Simulation summary

* the reaction Al(N(CH3)2)F* → Al(N(CH3)2)* + F* on Al-terminated D023-ZrAl3(110): rev-vdW-DF2 Al-F distance in the transition state (breaking bond) 2.84 Å, magnitude of the transition state's imaginary frequency (rigid slab) 46 cm-1, net Bader charge on the adsorbate in the transition state -1.31 e, zero-point correction to the forward barrier -0.03 eV